compound  space group  system  theory  remark  result
4H-silicon carbide  -  Si_C–C_Si, 4H polytype, charge 0, on the Si site with 4 C at 1.88 to 1.89 Å and the C site with 4 Si at 1.88 to 1.90 Å, atom: C with 3 C at 1.65 to 1.66 Å and 1 Si at 1.85 Å, part of the defect  HSE06 ΔSCF on r2SCAN geometries  such values missed their lab check  C 1s core-level binding energy shift relative to the average over C sites in the perfect crystal 2.33 eV
a-In–Ga–Zn–O with cation ratio In:Ga:Zn = 5:1:6  -  Zn atom (bonded to 5 O; 3.92 Å from the defect) at interstitial H (charge +1; as a hydroxyl; nearest metals Zn at 2.4 Å, Zn at 2.4 Å, In at 2.6 Å, Ga at 2.7 Å and In at 2.9 Å)  DFT (r2SCAN)  such values missed their lab check; a learned potential made the glass  QCC C_Q for Zn-67 -23.8 MHz; asymmetry ηQ of the quadrupole coupling tensor 0.46
polar orthorhombic (Pca21) HfO2 with Be on 3.12% of the cation sites and compensating vacancies on 1.56% of the O sites  -  (001) film at 0% biaxial strain, one quasi-random Hf31BeO63 cell, lowest unconstrained path found for polarization reversal in 32 formula units  r2SCAN+rVV10  -  saddle-point volume per cation site 33.11 Å^3; calculated electronic band gap (at the transition state) 3.93 eV
CoI2 on the Co/Si-terminated (110) surface of CoSi2  -  -  detailed balance with unit sticking on RPBE//rev-vdW-DF2  the same calculation in rev-vdW-DF2 missed its lab check on binding energies  log10 of the desorption rate constant in s⁻¹ at 200 °C -9.1; log10 of the desorption rate constant in s⁻¹ at 300 °C -4.5; log10 of the desorption rate constant in s⁻¹ at 400 °C -1.2
Si0.5Ge0.5(100) (2×1) reconstruction with one F on each atom of the dimers  -  etch step (*Ge)GeF3 + HF(g) → *GeH + GeF4(g) (HF breaking the last Ge-Ge back bond; once the site has reacted with 2 F2), 1.22 nm² cell  RPBE//r2SCAN+rVV10  r2SCAN+rVV10 missed its lab check on barriers; one random arrangement of the alloy  energy barrier from the adsorbed state 2.02 eV; transition-state energy relative to the separated reactants 2.00 eV; reverse activation barrier relative to the adsorbed products 1.99 eV
ZnTe (F-43m) with Sb on 1.56% of the Te sites (2.8×10²⁰ cm⁻³)  -  periodic array of neutral dopants, at the undoped r2SCAN+rVV10 lattice, no spin-orbit coupling  LAK on r2SCAN geometries  not checked against measurements; its carriers are neither clearly free nor bound  conduction-band shift ΔEc relative to the undoped crystal, aligned at the host cores 0.027 eV; retained spectral weight at the conduction band minimum (CBM) 98 %; Sb character at the bottom of the conduction band 0.4 %
the reaction cyclo[CH(SiI2)CHCHCHCH]* → (Cp)* + SiI2* on Si-terminated HfSi(210) (axes b < c < a)  -  -  optB88-vdW//rev-vdW-DF2  not checked against measurements  reaction energy at infinite separation of the adsorbed species -0.39 eV
slab model of the orthorhombic Pca21 ZrO2 (100) surface (free-standing, 6 cation layers)  -  polar axis c, 1×2 cell, bare, doped with 2 Sc for Zr and 1 O vacancy per 51 Å² cell, dopants in the second cation layer  r2SCAN on r2SCAN+rVV10 geometries  not checked against measurements; includes a move of the O vacancy to the surface  ΔE_sol for host + bixbyite Sc2O3 → Sc-doped host + monoclinic ZrO2 0.455 eV per Sc; ΔE_vac(doped) − ΔE_vac(undoped) with ΔE_vac taken as dopant-side face minus far face 0.09 eV
wurtzite GaN alloyed with Ca and Si at 8.33% and 8.33% of the cation sites, respectively  -  (0001) film at -2% biaxial strain, one quasi-random Ga40Ca4Si4N48 cell, lowest unconstrained path found for polarization reversal in 48 formula units  r2SCAN+rVV10  not checked against measurements  ferroelectric switching barrier 107.3 meV per formula unit
H3PO4-promoted hydrolysis of the Si-O linkage of Si(OH)2F-OH in water  -  3 further explicit waters, etchant at 1 mol/L, associative path  PBE0-D3(BJ)/SMD//B3LYP-D4  this method missed its lab check; in ωB97M-V/SMD it lies below a neighboring minimum, so is no barrier from that side  Gibbs free energy change from the isolated reactants to the second transition state (involving 2 H transfers) at 25 °C 37.4 kJ/mol
nickel disilicide  Fm-3m  aluminum diffusion via vacancies, on Si's site, paired with a vacancy of Si  PBEsol on r2SCAN geometries  not checked against measurements  vacancy–solute binding energy, positive for attraction -0.07 eV
P-AlS/HfS2 with GaSe-type AlS above HfS2, AbC AbbA stacking  -  sites lettered from the bottom, anions in capitals, strained to a common lattice  r2SCAN+rVV10  not checked against measurements  valence band maximum with respect to the top-side vacuum level, at 0.30 of the Γ→K distance -6.286 eV; proportion of the valence-band-edge state localised in layer 1 from the bottom 11 %; proportion of the valence-band-edge state localised in layer 2 from the bottom 89 %; CBM energy at the M point referenced to the top-surface vacuum level -5.103 eV; projected weight of the lowest-energy conduction band state on layer 1 from the bottom 99 %; projected weight of the lowest-energy conduction band state on layer 2 from the bottom 1 %
bare Ge(001)-2×1 surface  -  reaction GeH3C4H9(g) → GeH2C4H9* + H* (dissociative adsorption) at the two atoms of one dimer (bare Ge and bare Ge), 2.56 nm² cell  RPBE//r2SCAN+rVV10  r2SCAN+rVV10 missed its lab check on barriers  energy barrier measured from the adsorbed state 0.57 eV; transition-state energy relative to the separated reactants 0.76 eV; activation energy of the reverse reaction 1.51 eV; maximum uphill energy along the reaction pathway, from any state to any later one 0.76 eV
Ir(111) surface with a 1/4 ML (2×2) oxygen overlayer in fcc hollow sites  -  surface Ir atom (bonded to 9 Ir, and to Nb of the adsorbate; 1.3 Å below the adsorbate-free surface's top heavy atom) beside reacted NbCl5 (split into Cl4Nb (on Ir and O) and Cl (on Ir)), coverage 0.98 per nm²  r2SCAN on r2SCAN+rVV10 geometries  other products may be lower  initial-state Bader charge of Ir (no core hole) -0.26 e; net Bader charge of the core-ionized iridium atom, core-hole charge included -0.40 e
monoclinic zirconia  -  Ge_Zr–Ga_Zr, charge -3, atom: Ge with 3 O at 1.94 to 2.02 Å, part of the defect  HSE06 ΔSCF on r2SCAN geometries  such values missed their lab check  Ge 2p core-level shift with respect to Ge_Zr in the 0 charge state -2.33 eV
amorphous In-Zn oxide (In:Zn = 1:3)  -  O atom (bonded to 1 In and 3 Zn; 3.87 Å from the defect) at interstitial H (charge +1; as a hydroxyl; nearest metals Zn at 2.4 Å, Zn at 2.5 Å, Zn at 2.7 Å, In at 2.8 Å and Zn at 3.0 Å)  DFT (r2SCAN)  such values missed their lab check; a learned potential made the glass  C_Q(¹⁷O) 0.72 MHz; asymmetry ηQ of the quadrupole coupling tensor 0.87
HfO2:(Ba,Ta) in the polar Pca2₁ phase, on 6.25% and 12.5% of cation sites respectively  -  stress-free, one quasi-random Hf26Ta4Ba2O64 cell  r2SCAN+rVV10  -  cell volume normalized per cation site 33.80 Å^3; average anion off-centring along the polar direction, relative to the fluorite sites 0.298 Å
elementary step SiH3N(CH3)2* → SiH2N(CH3)2* + H* on NiSi(111) (Ni/Si termination, Cl precoverage 6.9 nm⁻²)  -  1.16 nm² cell  rev-vdW-DF2  this method missed its lab check on clean surfaces' barriers; the surface itself rearranges; the layer rearranges into a higher form than its reference, and a lower one may exist  activation energy (Ea) relative to the adsorbed reactant state 0.98 eV; transition-state energy referenced to the vapor-phase reactant 0.24 eV
bare W(110)  -  ordered monolayer of the carboxylic acid C8H8O2 (R-COOH → RCOO* + ½ H2, R = benzyl), 3.54 molecules per nm², 1 per cell  rev-vdW-DF2  not checked against measurements  monolayer formation energy per molecule from the uncoated substrate and the vapor (negative values favorable) -2.64 eV; SAM formation energy per area vs the unfunctionalized surface and gas-phase precursor (favorable when negative) -9.3 eV/nm²; substrate workfunction (WF) before SAM deposition 5.10 eV
AlN(10-10), with one OH on each top Al and one H on each top N  -  etch step *Al + *NH + HCl(g) + H2O(g) → *Al-Cl + *NH-H + H2O(g) (HCl splitting its H-Cl bond over Al and NH, with H2O as the proton's relay), 0.93 nm² cell  RPBE//r2SCAN+rVV10  not checked against measurements; other bonds change too; the surface is metastable, as it has a lower form  E(separated products) − E(separated reactants) at the best site found 1.88 eV
slab model of the orthorhombic Pca21 ZrO2 (001) surface (free-standing, 6 cation layers)  -  polar axis c, 1×2 cell, with 2 × (OH⁻ added on the positive face and H⁺ added on the negative face), doped with 2 Sm for Zr and 1 O vacancy per 53 Å² cell, dopants in the outermost cation layer at the polarization's positive face  r2SCAN+rVV10  not checked against measurements; includes a lasting rearrangement of the host  Sm incorporation energy from bixbyite Sm2O3 with monoclinic ZrO2 formed -0.469 eV per Sm
rhombohedral lanthanum aluminate  R-3c  V_O–Ca_La, in its lowest form at each charge  DFT (r2SCAN)  the pair may not be bound; its two charges lie on unlike sites or axes; not checked against measurements  (0/1-) level relative to the valence band maximum 3.40 eV
NbN  P-6m2  Os migration by the vacancy mechanism, on Nb's site, paired with a vacancy of Nb  RPBE on r2SCAN geometries  not checked against measurements  vacancy–solute binding energy, positive for attraction 1.39 eV
F-for-OH exchanged (6.9 nm⁻²) reconstructed amorphous InGaZnO4 with OH  -  recoil ejection of GaF from the surface, kick along the outward normal to the group GaF as a whole with ligands that it shared with its neighbours, which has 3 Ga-O, 1 Ga-F and 1 F-In bonds to the surface and whose Ga lies 1.70 Å below the highest atom, 1.16 nm² cell at 0 K, one trajectory after a recoil of 14.17 eV, the departing fragment being the kicked atoms with any ligands that hung on them, less any that have broken away  r2SCAN molecular dynamics  a learned potential made the glass  spin moment integrated in the departing fragment's atomic spheres at 96.14 fs 0.00 μB; spin moment integrated in the departing fragment's atomic spheres at 120.14 fs 0.00 μB; spin moment integrated in the departing fragment's atomic spheres at 146.6 fs 0.00 μB; spin moment integrated in the departing fragment's atomic spheres at 180.91 fs 0.00 μB; spin moment integrated in the departing fragment's atomic spheres at 218.61 fs 0.00 μB; spin moment integrated in the departing fragment's atomic spheres at 260.04 fs 0.00 μB